Calculated properties

Within HSE06 hybrid DFT, scandium aluminum nitride (Sc2AlN3) [I4/mmm] (+2.25% [001] uniaxial strain, lateral dimensions fixed) is found to have a calculated Eg^dir of 1.548 eV, a strain energy Es of 5.928 meV/atom and a uniaxial normal stress (compression negative) of 7.945 GPa.